Simulation summary

When an interstitial osmium atom (Os_{i}) in c-elemental silicon (charge +1, spin 1/2, about D2d symmetry, nucleus: Si with 4 Si at 2.33 to 2.36 Å, 4.79 Å from the atom with the most spin, mean of 4 alike) is calculated with PBEsol on HSE06 geometries (remark: sensitive to the k-mesh), the net spin within the atom's Voronoi cell is 0.005 electrons.